Relaxed structures from a DFT study of the reaction Si2H6* → SiH3SiH2* + H* on Si-terminated CoSi2(111) precovered with 1.8 PF3 per nm²

They can include metastable forms and reference structures, such as a clean host or a free molecule. Learned potentials proposed many of the starting structures, and made any amorphous part.

A slab (Co36F6P2Si72), relaxed in rev-vdW-DF2 with the first 54 atoms held:
116
Lattice="11.3475 0 0 -5.6737 9.8272 0 0 0 30" pbc="T T F"
Si 0 2.184 6
Si 3.783 2.184 6
Si 7.565 2.184 6
Si -1.891 5.46 6
Si 1.891 5.46 6
Si 5.674 5.46 6
Si -3.782 8.735 6
Si 0 8.735 6
Si 3.783 8.735 6
Co 1.891 1.092 6.772
Co 5.674 1.092 6.772
Co 9.456 1.092 6.772
Co 0 4.368 6.772
Co 3.783 4.368 6.772
Co 7.565 4.368 6.772
Co -1.891 7.643 6.772
Co 1.891 7.643 6.772
Co 5.674 7.643 6.772
Si 0 0 7.544
Si 3.783 0 7.544
Si 7.565 0 7.544
Si -1.891 3.276 7.544
Si 1.891 3.276 7.544
Si 5.674 3.276 7.544
Si -3.783 6.552 7.544
Si 0 6.552 7.544
Si 3.783 6.552 7.544
Si 1.891 1.092 9.088
Si 5.674 1.092 9.088
Si 9.456 1.092 9.088
Si 0 4.368 9.088
Si 3.783 4.368 9.088
Si 7.565 4.368 9.088
Si -1.891 7.643 9.088
Si 1.891 7.643 9.088
Si 5.674 7.643 9.088
Co 0 0 9.861
Co 3.783 0 9.861
Co 7.565 0 9.861
Co -1.891 3.276 9.861
Co 1.891 3.276 9.861
Co 5.674 3.276 9.861
Co -3.783 6.552 9.861
Co 0 6.552 9.861
Co 3.783 6.552 9.861
Si 0 2.184 10.633
Si 3.783 2.184 10.633
Si 7.565 2.184 10.633
Si -1.891 5.46 10.633
Si 1.891 5.46 10.633
Si 5.674 5.46 10.633
Si -3.782 8.735 10.633
Si 0 8.735 10.633
Si 3.783 8.735 10.633
Si 3.792 0.015 12.186
Si -1.879 3.294 12.187
Si 1.901 3.27 12.174
Si 5.686 3.268 12.174
Si 0.029 6.535 12.186
Si 3.792 6.545 12.174
Si 7.557 6.535 12.186
Si -5.643 9.81 12.188
Si 1.881 9.808 12.187
Co 0.01 2.178 12.917
Co 7.577 2.177 12.916
Co 3.793 8.729 12.917
Co 3.793 2.209 12.962
Co 1.925 5.44 12.961
Co 5.657 5.438 12.962
Co -1.882 5.487 12.963
Co -3.747 8.715 12.963
Co -0.019 8.714 12.963
Si 1.898 1.091 13.694
Si 5.68 1.09 13.694
Si 9.462 1.089 13.681
Si 0.007 4.364 13.695
Si 7.57 4.363 13.694
Si 1.897 7.639 13.695
Si 5.678 7.638 13.694
Si 3.785 4.366 13.761
Si -1.887 7.641 13.788
Si -0.028 2.172 15.206
Si 7.585 2.172 15.205
Si 3.778 8.765 15.206
Si 3.777 2.245 15.264
Si 1.937 5.433 15.263
Si 5.618 5.434 15.264
Si -1.897 5.483 15.275
Si -3.768 8.727 15.274
Si -0.023 8.728 15.275
Co 1.886 1.095 15.991
Co 5.667 1.097 15.991
Co 9.45 1.095 15.999
Co -0.006 4.371 15.992
Co 7.558 4.371 15.991
Co 1.885 7.646 15.992
Co 5.668 7.646 15.991
Co 3.775 4.372 16.391
Co -1.898 7.647 16.392
Si 3.776 0.11 16.645
Si 0.082 6.504 16.647
Si 7.467 6.502 16.645
Si 7.564 0.009 16.673
Si 11.332 0.009 16.674
Si 1.782 3.221 16.667
Si 5.767 3.222 16.668
Si 9.448 3.272 16.673
Si 3.775 6.673 16.667
P 3.771 4.374 18.459
P -1.904 7.651 18.461
F 3.77 3.007 19.255
F 2.587 5.059 19.254
F 4.955 5.057 19.254
F -1.904 6.283 19.254
F -3.09 8.334 19.253
F -0.72 8.336 19.254
